DFT results

Q: What does r2SCAN+U give for Fe₂Ba₂GeO₇ in P2₁?
A: The rigidity modulus is 34 GPa and the elastic modulus is 90 GPa.

Q: What does r2SCAN meta-GGA give for Sc2TeSe in Fd-3m?
A: The rigidity modulus is 39 GPa and the elastic modulus is 99 GPa.